DFT results

* Fe4CoPt2Ni in P4mm, (110) surface, 3.8 Å film: r2SCAN E_surf 2.3 J m⁻²
* NbW2MoCo8 in P-4m2, neutral Co vacancy (site 1 of 2), 24-atom cell, from the pure elements: BEEF-vdW (remark: doubtful: it includes the strain energy of another functional's geometry) defect formation enthalpy ΔHf 1.7 eV
* Al2ZrSc9 in P4/mmm, Ga(Al) defect, 1 out of 4: r2SCAN+SOC (remark: doubtful: it includes the strain energy of another functional's geometry) substitutional energy -0.3 eV
* CoMn2Ge in F-43m, Pd(Ge) defect, 1 out of 8: r2SCAN substitutional energy -0.3 eV
* ZrY2N3 in P-3m1, (10-10) facet, thickness t = 11.6 Å: HSE06 mean density of states in a window of roughly ±0.2 eV centred on EF 0.176 states/eV per atom
* ScLiAs2O7 in C2, N(O) defect (site 1 of 4), 1 out of 21: r2SCAN total spin moment per cell 1 μ_B, largest local spin magnetic moment μ_spin 0.660 μ_B
* YScCu2O4 in P-3m1, (11-20) surface, 5.0 Å film: HSE06 mean nearest-neighbour distance 1.889 angstrom, slab thickness d between the centres of the outermost atoms 3.332 angstrom, closest atom–atom distance 1.813 angstrom
* AlZnFeMn in Pmmm: PBEsol+DMFT calculated band gap 0.0 eV
* MoTa3Si2 in Fmm2, (110) facet, thickness t = 6.5 Å: r2SCAN+SOC mean density of states in a window of roughly ±0.2 eV centred on EF 0.570 states/eV per atom
* Mn2FePdCoNi in I4mm: r2SCAN+rVV10 (remark: doubtful: it includes the strain energy of another functional's geometry) mixing enthalpy with respect to P4mm Mn2FePdNi2 and P4mm Mn2FePdCo2 0.619 meV atom⁻¹
* LiH2N, sheet: HSE06 calculated widest band gap in the vicinity of the Fermi level 4.138 eV, calculated HOMO-LUMO gap 4.138 eV
* GaZnAgSe3 in Cm, (010) facet, thickness t = 6.0 Å: N12-SX (remark: doubtful: this k-mesh is coarse for a metal) conduction band minimum below the vacuum level 3.5 eV
* Zn3Pd2Sc3 in P-62m, Pd(i)^{0} defect, periodic cell with 24 atoms: BEEF-vdW mean density of states in a window of roughly ±0.4 eV centred on EF 0.699 states/eV per atom
* AgAuCaSr in F-43m: PBEsol B0 44 GPa
* Rh5Pd in P4/mmm: vdW-DF mean density of states in a window of roughly ±0.2 eV centred on EF 1.531 states/eV per atom
* NiCoHf2Si2 in R3m: MGGAC mean density of states in a window of roughly ±0.4 eV centred on EF 0.583 states/eV per atom, spin polarization around the Fermi energy -52.03 %, largest local spin magnetic moment μ_spin 0.981 μ_B
* GaPt3Fe in C2/c, (001) facet, thickness t = 8.7 Å: r2SCAN mean density of states in a window of roughly ±0.2 eV centred on EF 0.533 states/eV per atom, spin polarization around the Fermi energy -23.46 %, largest local spin magnetic moment μ_spin 3.539 μ_B
* NbRuNiAl in I-4m2, neutral Al-on-Ni antisite, 32-atom cell: PBEsol mean density of states in a window of roughly ±0.4 eV centred on EF 0.626 states/eV per atom
* GaIr2W in P4/mmm: PBEsol B0 287 GPa
* CuPt3Mn in Cmcm, (010) facet, thickness t = 9.2 Å: HSE06 (remark: not the ground state) magnetization M 1.0 Bohr magnetons per atom
* Au5KCs4 in P4/mmm, (110) facet, thickness t = 8.8 Å: WC conduction band minimum below the vacuum level 2.6 eV
* Sn4Pb2S3Se3 in P2/m: PBEsol calculated band gap 0.0 eV
* Zr6CI12 in R-3, Vac(I)^{0} defect (2-fold site), periodic cell with 38 atoms: WC total spin moment per cell 1 μ_B, largest local spin magnetic moment μ_spin 0.473 μ_B
* Hf3Ti2C2N3 in Imm2, (010) surface, 8.9 Å film: HSE12 (remark: doubtful) mean density of states in a window of roughly ±0.2 eV centred on EF 0.154 states/eV per atom